Computed values

acetic acid adsorbed on hydroxylated bixbyite In2O3(111), with 3.4 bridging OH per nm², coverage 0.56 per nm², intact / rev-vdW-DF2//r2SCAN+rVV10 (remark: not checked against measurements; at best metastable, as a reacted form is lower in r2SCAN+rVV10) / ΔE_ads (negative means binding) -0.70 eV
product complex of the gas-phase reaction Si(OCH3)3(CH2CH2CH3) + Si(OH)3(Si(OH)3) → Si(OCH3)2(Si(OH)3)(CH2CH2CH3) + Si(OH)3(OCH3), singlet; second reactant: a molecular model of an oxygen vacancy, which is an Si-Si bond; surface modeled: silica / PW6B95-D3(BJ)//ωB97X-D3(BJ) (remark: not checked against measurements) / enthalpy change from the free reactants at 298 K -64.2 kJ/mol
sinoite (Si2N2O), silicon–oxygen divacancy (VSi–VO), charge -3, spin 1/2, about C1 symmetry, nucleus: N with 3 Si at 1.72 to 1.74 Å, 1.74 Å from the atom with the most spin / DD-PBE0 on HSE06 geometries / ¹⁴N isotropic hyperfine coupling constant 23.4 MHz / ¹⁴N dipolar HFCC A_dip (A∥ = A_iso + 2A_dip) 3.22 MHz / ¹⁴N nuclear quadrupole coupling constant -2.28 MHz / site spin magnetisation (Voronoi-cell integration) 0.064 electrons
SnF4(001), reaction Sn* + 4 F* + 2 Ga(NMe2)3(g) → Sn vacancy + SnF2(NMe2)2(g) + 2 GaF(NMe2)2(g) at a top Sn atom (originally bonded to 6 F), 1.65 nm² cell / ωB97M-V//r2SCAN+rVV10 (remark: r2SCAN+rVV10 missed its lab check on which materials etch) / ΔE_rxn per atom removed (overall reaction) 3.63 eV
monoclinic HfO2(010) between TiN(001) electrodes with 7.5 more O per nm², Ti atom (bonded to 1 F at 1.98 Å and 5 N at 1.99 to 2.13 Å; bonded to the added F; 0.4 Å into the electrode from the electrode's outer plane) at F on O's site (1.6 Å into the monoclinic HfO2(010) from the electrode's outer plane) in a stack / LAK ΔSCF on r2SCAN geometries (remark: atoms' shifts narrowly missed their lab check; one small model of the interface) / ΔBE (Ti 2p, same atom, with defect minus without) -0.27 eV
GeI3⁻ + I dissociation channel of electron attachment to an isolated GeI4 molecule / CCSD(T)//ωB97X-D3(BJ) (remark: not checked against measurements) / thermochemical onset at 0 K -1.51 eV
isolated slab with 5 metal-atom layers built from bulk P42/nmc HfO2 in the (110) orientation, Miller indices referred to a 3.6 × 3.6 × 5.2 Å cell, clean surface, symmetry-constrained / r2SCAN+rVV10 (remark: the same calculation in HSE06 missed its lab check; keeps its phase only while its symmetry is held; the k-mesh can miss a band edge) / ionization energy from the bulk VBM averaged over both surfaces 8.28 eV
GaN (P63mc, No. 186), interstitial magnesium at an a-type threading edge dislocation (TED), Burgers vector 1/3⟨11-20⟩, line along [0001], glide plane (1-100), core structure: 8 ring, one defect per 10.4 Å of line / r²SCAN (remark: this method missed its lab check in Si; the clean core has a lower form, which was corrected for; the core shifts or is rebuilt, so it depends on the defects' spacing) / dislocation binding energy for a Fermi level 0.5 eV above the valence band maximum, positive if attractive 3.86 eV / dislocation binding energy for a Fermi level 2.03 eV above the valence band maximum, positive if attractive 6.53 eV